Simulation summary

1. B1 PbS, Mo_{i}: DD-RSH-CAM (+4/+3) transition level above the valence band 0.22 eV, (+4/+3) transition level below the conduction band 0.35 eV, (+3/+2) triple donor level above the valence band 0.46 eV, (+3/+2) triple donor level below the conduction band 0.11 eV
2. CuAu-ordered GaAlAs2, Al_{i}: r2SCAN with HSE06 band edges (remark: further charges may be stable) (+3/+1) transition level above the valence band 0.29 eV, (+3/+1) transition level below the conduction band 1.56 eV
3. rhombohedral perovskite LaAlO3, Hf_{Al}-N_{O}: PBE0 (remark: Hf_Al–N_O(+4) has rearranged away from the named sites; Hf_Al–N_O(+4) may not be converged) (+4/+2) transition level above the valence band 1.42 eV
4. orthorhombic Bi1 Ca2 O6 V1 (Cmc2_1, No. 36), N_{O}, position 4a, x/a = 0, y/b = 0.05, z/c = 0.32: r2SCAN with HSE06 band edges (0/-1) acceptor level above the valence band 0.86 eV, (0/-1) acceptor level below the conduction band 3.34 eV
5. orthorhombic Ba1 Cl1 O2 Sb1 (Cmcm, No. 63), Fe_{Sb}: r2SCAN with HSE06 band edges (+1/0) donor level above the valence band 0.44 eV
6. rhombohedral La1 Sb1 Sr1 Te1 (R3m, No. 160), V_{Sb}: DD-RSH-CAM (+3/+2) triple donor level above the valence band 0.27 eV, (+3/+2) triple donor level below the conduction band 0.65 eV
7. hexagonal As1 Ba2 Li2 Sb1 (P-6m2, No. 187), C_{As}: DD-RSH-CAM (remark: further charges may be stable) (+2/0) transition level above the valence band 0.48 eV, (+2/0) transition level below the conduction band 0.96 eV, (0/-1) acceptor level above the valence band 0.99 eV, (0/-1) acceptor level below the conduction band 0.46 eV
8. tetragonal Cu4 P8 Si1 (I4_1/a, No. 88), Se_{P}, Wyckoff position 16f (0.09, 0.14, 0.37): DD-RSH-CAM (+1/0) donor level above the valence band 1.29 eV, (+1/0) donor level below the conduction band 0.49 eV, (0/-1) acceptor level above the valence band 1.36 eV, (0/-1) acceptor level below the conduction band 0.42 eV